- tetragonal Ir₃Zn in P4/mmm: r2SCAN (remark: without LO-TO splitting) highest-frequency Γ mode without LO–TO splitting 209 cm^-1
- WTa2S5Te in Cm: r2SCAN (remark: doubtful: it includes the strain energy of another functional's geometry) ΔH_f -0.97 eV atom⁻¹
- orthorhombic B₄Cr in Immm, +1.6% biaxial strain in the (001) plane, other dimensions held: PET-OMAD-S (machine-learned potential) frequency of the lowest Γ-point optical mode (negative values denote imaginary frequencies) 407.6 cm^-1
- trigonal Al₂AsGa₂N₃ in P3m1, +2% biaxial strain in the (0001) plane: optB88-vdW D(E) averaged from about 0.2 eV below to about 0.2 eV above E_F 0.087 states/eV per atom